DFT results

When HfSeS [P-3m1] is calculated with hybrid DFT (HSE06), the theoretical smallest valence-to-conduction band separation at the same k-point is 1.85 eV and the theoretical band gap including spin-orbit coupling is 0.88 eV.